Simulation summary

| crystal | system | theory | remark | Rice-Wang change in the work of separation per solute atom (negative if embrittling) (solute on the NiSi2 fracture surface) [eV] |
|---|---|---|---|---|
| antimony substituted for silicon at the coincidence interface between silicon-terminated NiSi$_2$(111) and tantalum-terminated WC-structured TaN(0001) | one solute atom per 0.88 nm², matched at 7:12 surface cells, rotated by 10.9°, TaN strained by -1% and -1% | RPBE | the same calculation in r2SCAN missed its lab check; an idealized interface, with no sites tried inside the TaN; the conductor would break within itself first | -1.24 |